DFT results

1. O vacancy with added Cl near the amorphous HfO2/amorphous In2O3 interface, in the amorphous HfO2, 0.0 Å away from interface 1: r2SCAN (remark: one site in one model; a lower structure may be missing; not checked against measurements) passivation energy with respect to molecular Cl2 for EF at midgap of amorphous In2O3 (exothermic < 0) -0.20 eV, defect passivation energy using HCl precursor, 1/2 H2 released, mid-gap Fermi level of amorphous In2O3 (negative = energy released) 0.77 eV
2. wurtzite Ga0.75Sc0.25N alloyed with Al at 33.3% of the cation sites, stress-free, one Ga20Al16Sc12N48 SQS, most favourable unconstrained ferroelectric reversal path identified in a cell of 48 f.u.: r2SCAN+rVV10 (remark: not checked against measurements) polarization reversal barrier 85.8 meV per formula unit
3. Pbcn Hf0.5Zr0.5O2 (001) slab in vacuum (6 cation layers), indices defined for lattice constants 5.0, 5.7, 5.2 Å, hafnium and zirconium occupying alternate planes, double-sided adsorption with 2 H2O per side in a 28 Å² cell: r2SCAN+rVV10 (remark: not checked against measurements; sensitive to the arrangement of H; the k-mesh can miss a band edge) electron affinity from the bulk CBM, averaged over both surfaces 1.94 eV
4. ZnInGaO4 (IGZO) (R3m), titanium substitutional on zinc: DD-RSH-CAM nearest-neighbor Ti-O distance (charge state +2) 1.83 Å, displacement of Ti from the lattice site in charge state +2 0.06 Å, nearest-neighbor Ti-O distance (charge state +1) 1.91 Å, displacement of Ti from the lattice site in charge state +1 0.14 Å
5. ScRuSi (Pnma), (110) top surface, current in that plane and perpendicular to [001], single crystal with fully diffuse surfaces: r2SCAN + a Boltzmann size-effect model (remark: not checked against measurements; its bulk resistivity comes from a calculation that missed its lab check) resistivity of a 5 nm wide square wire at 295 K 149 μΩ cm, resistivity of a 10 nm wide square wire at 295 K 127 μΩ cm, resistivity of a 20 nm wide square wire at 295 K 117 μΩ cm
6. oxygen vacancy near the a-Al2O3/a-SiO2 interface, 1.2 Å from interface 1 in a-Al2O3, coordinated by 3 Al: HSE06 (remark: one site in one model) net spin polarization N↑ − N↓ in charge state 0 0.00 μB, closest Al–Al distance across the vacancy at charge 0 2.87 Å
7. a-InGaZnO (In:Ga:Zn = 1:1:4), Zn atom (bonded to 4 O at 1.92 to 2.03 Å), pristine, quenched model 4: HSE06 on r2SCAN geometries (remark: such values missed their lab check; a learned potential made the glass) ⁶⁷Zn quadrupole coupling constant (C_Q) 21.5 MHz
8. *Rh(CO) → *Rh + *CO on Rh(211): r2SCAN+rVV10//rev-vdW-DF2 (remark: this method puts whole depositions too far uphill; the slab's lower magnetic state isn't used) ΔE_rxn (species adsorbed separately) -0.03 eV
9. CF3⁻ formation from C2F5I by gas-phase DEA with loss of neutral CF2I, parent molecule: pentafluoroiodoethane: ωB97M-V//ωB97X-D3(BJ) (remark: not checked against measurements) 0 K thermochemical threshold energy 2.10 eV
10. Cu2O(100) with 5.6 bridging OH per nm² (a model of copper's native oxide), reaction C6H6N* + H2O → aniline + OH* at a full inhibitor layer of aniline (bound by aniline + OH* → C6H6N* + H2O; 4.2 per nm²), 1.43 nm² cell: r2SCAN+rVV10 (remark: this method missed its lab check on layers' densities and losses; the gaseous product is hardly bound there) reaction energy with the products still adsorbed, referenced to the separated reactants 0.80 eV
11. methylated amorphous SiO2 (a model of SiOCH), with 2.8 Si-CH3 and 1.4 OH per nm², reaction O-[C3H9Si]* + RuCp2 → O-Ru(C5H5)* + [C3H9Si]C5H5 (RuCp2 = bis(cyclopentadienyl)ruthenium) at a full inhibitor layer of (dimethylamino)trimethylsilane (bound by SiMe3(NMe2) + H* → SiC3H9* + C2H7N; 0.7 per nm²), 1.45 nm² cell, gas at 10 Pa: transition-state theory on optB88-vdW//r2SCAN+rVV10 (remark: not checked against measurements; a higher saddle may lie on the way; from a constrained structure, not a true saddle; one patch of a glass that a learned potential made; the slab may have a lower form; with estimated vibrations) log10(net TOF / s⁻¹) at 150 °C, without competing reactions -32.6, log10(net TOF / s⁻¹) at 250 °C, without competing reactions -26.3, log10(net TOF / s⁻¹) at 350 °C, without competing reactions -22.1
12. gas-phase reaction MoCl5I → MoCl5 + I: PBE0-D3(BJ) R(Mo-I_LG) in the reactant, LG = leaving group 2.654 Å, total Wiberg-Mayer bond order to the dissociating ligand 1.07, relaxed stretching force constant of the bond being broken 130 N/m, Bader charge of the leaving ligand in the reactant -0.18 e, ΔE_elec for dissociation into unrelaxed fragments 134 kJ mol⁻¹
13. Pt5ZnAs (P4/mmm), DFT-r2SCAN optimised crystal structure: r2SCAN + SOC average Fermi velocity 4.74 ×10⁵ m/s
14. cubic boron monoarsenide, selenium substitutional on arsenic: HSE06 nearest-neighbor Se-B distance (charge state 0) 2.12 Å, displacement of Se from the lattice site in charge state 0 0.02 Å
15. clean Si(001)-(2×1) surface with one Sn substituted just below the reaction site, reaction PH3(g) → PH2* + H* (dissociative adsorption) at the two atoms of one dimer (bare Si and bare Si), A = 2.36 nm² per surface cell: rev-vdW-DF2//r2SCAN+rVV10 (remark: r2SCAN+rVV10 missed its lab check on barriers; the adsorbed state is at another site) forward reaction barrier from the adsorbed state 0.75 eV
16. free-standing HfO2 slab (parent phase: polar orthorhombic Pca21, orientation: (100), cation layers: 6), polar axis along c, 2 O replaced by NH on each surface per 25 Å² cell: LDA on r2SCAN+rVV10 geometries (remark: not checked against measurements; sensitive to the arrangement of H) vacuum-level difference ΔE_vac between the two sides (absolute value) 0.00 eV
17. Ru(0001) whose terrace holds 6.0 Cl atoms per nm², etch step *RuO2Cl + *Cl → RuO2Cl2(g) (the Ru is an adatom, and takes Cl from the terrace), surface area of 1.01 nm² per cell: r2SCAN+rVV10 (remark: not checked against measurements; the saddle may be that of another motion) forward activation energy 0.07 eV, ETS − E_products(ads) 0.17 eV, effective activation energy Ea,eff (largest uphill climb from any state to a later one, desorption included) 4.83 eV
18. the gas-phase ion-pair formation e⁻ + GeCl2(NMe2)2 → GeCl2(NMe2)⁻ + NMe2⁺ + e⁻: ωB97M-V//ωB97X-D3(BJ) (remark: not checked against measurements; a ground state's spin is unsure; the ion is taken intact, though it has a lower isomer) 0 K thermochemical threshold energy 8.72 eV
19. decomposition of surface-bound SiO to O* and Si* on Si-terminated NbSi2 (10-12): rev-vdW-DF2 (remark: the surface itself rearranges) TS O···Si distance (bond cleavage) 2.17 Å, magnitude of the TS imaginary frequency with the slab atoms held fixed 116 cm⁻¹, net atomic Bader charges summed over the adsorbate in the transition state -1.08 e, ΔE_ZPE‡ for the forward reaction -0.02 eV
20. Al(N(CH3)2)2Cl adsorbed on Al/Ni-terminated NiAl(110): rev-vdW-DF2 (remark: this method missed its lab check) ΔE_ads (negative for stable adsorption) -2.66 eV, formation energy relative to Al(s), CH4(g), NH3(g), HCl(g) and H2(g) -0.48 eV
21. As-site-doped InAs (F-43m) with 5.6×10²⁰ S atoms per cm³ (3.12% of that sublattice), ordered neutral dopants, r2SCAN+rVV10 lattice parameters of the pristine host, spin-orbit coupling neglected: TASK on r2SCAN geometries (remark: not checked against measurements) scattering potential of the dopant for conduction electrons (product of cell volume and r.m.s. matrix element, wave vector change 0.90 Å⁻¹, 1.27 eV from the band edge) 98 eV Å³
22. gas-phase dissociation SiMe3(Me-amd)⁺ → SiMe2(Me-amd)⁺ + CH3, Me-amd: N,N'-dimethylacetamidinato: ωB97M-V//ωB97X-D3(BJ) (remark: not checked against measurements) 0 K dissociation energy 0.15 eV
23. wurtzite AlN alloyed with Gd at 8.33% of the cation sites, stress-free, one Al44Gd4N48 SQS, most favourable unconstrained ferroelectric reversal path identified in a cell of 48 f.u.: HSE06 on r2SCAN+rVV10 geometries (remark: 4f levels left out) calculated Eg (at the transition state) 4.5 eV
24. Ba-doped tetragonal (P42/nmc) HfO2 with Ba on 3.12% of cation sites and compensating vacancies on 1.56% of O sites, epitaxial constraint: polar phase (111), biaxial strain +3%, orientation of lowest energy for this phase, 1 SQS, Hf31BaO63: r2SCAN (remark: not checked against measurements; the tetragonal cell is distorted, and is tetragonal only on average) ⟨ε∞⟩ 4.60
25. dissociation of adsorbed AlFI2 into adsorbed AlI2 and F on the Al/Ir-terminated IrAl(110) surface: RPBE//rev-vdW-DF2 (remark: this method puts whole depositions too far uphill) ΔE_rxn (species adsorbed separately) 1.12 eV
26. a-InGaZnO (In:Ga:Zn = 4:1:1), O atom (bonded to 3 In and 1 Ga; 2.79 Å from the defect) at an O vacancy holding one H (charge +1; as H on metal; the missing O was bonded to 4 In; nearest metals In at 2.0 Å, In at 2.3 Å, In at 2.6 Å, In at 2.6 Å and In at 3.5 Å): HSE06 on r2SCAN geometries (remark: such values missed their lab check; a learned potential made the glass) ¹⁷O NMR quadrupolar coupling parameter C_Q 4.24 MHz
27. wurtzite Al0.75Sc0.25N alloyed with Ca and Zr at 2.08% and 2.08% of the cation sites, respectively, fully relaxed, single Al34Sc12ZrCaN48 SQS: r2SCAN (remark: the same calculation in HSE06 missed its lab check) calculated Eg (counting any defect levels) 3.8 eV
28. MoN (molybdenum mononitride) (Pnma), V_Mo–H complex, H coordinated by 1 N: r2SCAN+rVV10 on rescaled r2SCAN geometries (remark: not checked against measurements) binding energy of interstitial hydrogen to the vacancy excluding ZPE (positive for attraction) 1.60 eV, trapping energy of interstitial hydrogen at the vacancy (positive if trapping is favourable, including r2SCAN zero-point energy) 1.56 eV
29. BaF2 (barium difluoride) (Fm-3m), cleavage along the (111) plane, CaF2-type, interlayer spacing 1.79 Å at the cut, F termination on both faces: r2SCAN (remark: on a k-mesh that may miss the band edges) calculated Eg (rigid opening δ = 1.4 Å) 6.80 eV, calculated Eg (rigid opening δ = 1.9 Å) 6.73 eV, calculated Eg (rigid opening δ = 2.6 Å) 6.72 eV, calculated Eg (rigid opening δ = 3.6 Å) 6.80 eV
30. elementary step *SiI3N(C(CH3)(NCH3))(CH3) → *SiI2N(C(CH3)(NCH3))(CH3) + *I over IrSi(011) (Si-terminated, cell with b < a < c): rev-vdW-DF2 (remark: this method missed its lab check; a lower, chelated state may have been missed) transition-state energy relative to the adsorbed reactant 0.04 eV
31. MoSi2 (moly disilicide) (I4/mmm), unsupported (001) film with a thickness of 3.13 nm, made, 24-atomic-layer slab, Si-terminated on both sides, unrelaxed spacing of 1.29 Å to the subsurface Mo layer: PBEsol on rescaled r2SCAN geometries (remark: this method missed its lab check on elements' work functions) Φ 4.50 eV
32. (0001)-oriented α-Al2O3 with its surface hydroxylated to 15.3 bridging OH per nm², C atom (in C3H8AlO2; bonded to 3 H and C; one of 2 alike) of the adsorbed product of the step O-AlMe(OiPr)* + H2O → O-Al(OH)(OiPr)* + CH4 (earlier: AlMe2(OiPr) monomer binds at O-H and loses Me as CH4), surface concentration Γ = 0.73 nm⁻²: PBEsol ΔSCF on r2SCAN+rVV10 geometries (remark: not checked against measurements; the product may have lower forms) C 1s core-level shift with respect to C bound to 3 H and one C in gas-phase dimethylaluminum isopropoxide (DMAI) -1.30 eV